Calculated properties

intermetallic TaAu (Pmma)
functional: PET-OMat-S (machine-learned potential)
remark: without LO-TO splitting
maximum zone-center phonon frequency (no LO-TO splitting): 160 1/cm

intermetallic TiAuIn2 (P4/mmm)
functional: PBEsol+DMFT
largest local d moment surviving at long times in the paramagnet: 0.274 μ_B
largest instantaneous d-shell moment m_inst: 1.714 μ_B
m*/m_band: 1.239

Ru3TiC2N2 (I4/mmm)
functional: rev-vdW-DF2
electronic DOS in a window of about ±0.2 eV centered on the Fermi energy: 0.983 states/eV per atom

niobium boride (NbB4) (P6_3/mmc)
functional: PBEsol+DMFT
largest local d moment surviving at long times in the paramagnet: 0.090 μ_B
largest instantaneous d-shell moment m_inst: 1.690 μ_B
m*/m_band: 1.060

tin nitride (Sn4N) (Cmmm)
functional: r2SCAN
minimum optical phonon frequency ω_min at the Γ point (imaginary modes negative): -225.5 1/cm

Cd2GeSiAs4 (I-4), 3 GPa
functional: HISS
calculated Eg (direct): 1.703 eV

AgLaSn (I4/mmm)
functional: SCAN
remark: doubtful: the average over energy may be far from the value at the Fermi level itself, and can even change the other way
electronic DOS in a window of about ±0.2 eV centered on the Fermi energy: 0.972 states/eV per atom

Zn2Cd2SSe3 (Amm2)
functional: PET-MAD-S 1.6 (machine-learned potential)
bulk modulus B: 57 GPa

CsYTlInI6 (R3)
functional: TASK
remark: doubtful
average electron effective mass: 3.30 m_0

copper mercury gallium telluride (CuHg2GaTe4) (I-4)
functional: PBEsol
bulk modulus B: 48 GPa

In2GaZnAu4Ca2 (C222), in the Ba2Au4ZnGaIn2 lattice
functional: PBEsol+SOC
electronic DOS in a window of about ±0.2 eV centered on the Fermi energy: 0.506 states/eV per atom

intermetallic Zn3Al5 (Cmmm)
functional: HSE06
electronic DOS in a window of about ±0.2 eV centered on the Fermi energy: 0.286 states/eV per atom